Computed values

crystal  space group  method  enthalpy of formation [eV per atom]
HgMg2S3  P63mc  PBE+D3  -1.2